According to r²SCAN on r²SCAN+rVV10 geometries, the reaction Si-O + H2 → Si-H + H-O of one molecule with one Si-O bond in non-crystalline SiO<sub>2</sub> of normal mass density from a bond-switching simulation (a single typical 1.61 Å bond between the attacked Si (bound to 4 O) and the leaving O (bound to 2 Si, bond angle 146°)) (remark: barely checked against measurements; the glass is a bond-switching model; probably about 0.2 eV too low, to judge by coupled cluster on molecules) has a transition-state energy relative to the gas-phase molecule and pristine glass of 2.62 eV and a barrier to reaction from the molecule's energetically most favourable state beside the bond of 2.45 eV.